- C14 TbMg2: r2SCAN energy given off on taking up N2 7.54 eV per molecule, mass that the first step takes up as N2 2.2 %
- Sc4Rh7Ge6 in Im-3m: r2SCAN energy given off on taking up N2 3.97 eV per molecule, mass that the first step takes up as N2 3.7 %
- CaLa3Pt2 in Pmc21: r2SCAN energy given off on taking up N2 5.88 eV per molecule, mass that the first step takes up as N2 0.7 %
- HfMnSi in Pnma: r2SCAN energy given off on taking up N2 4.77 eV per molecule, mass that the first step takes up as N2 3.8 %